DFT results

Within r2SCAN ΔSCF, a complex of a Te substitutional and an Au substitutional (Te_Si–Au_Si) in Si-I (charge -1, atom: Au with 3 Si at 2.34 Å and 1 Te at 2.71 Å, part of the defect) (remark: such values missed their lab check, which had only other elements; the reference defect: the ground state's spin is unsure; one k-point can split like atoms by about 0.3 eV; the frozen core may make Au's shifts too large; less sure, as charge may have moved towards the hole) is found to have a core-level Au 4f binding-energy shift (relative to Au on Si's site at charge -1) of -0.80 eV and a final-state (screening) part of the Au 4f shift (relative to Au on Si's site at charge -1) of 0.12 eV.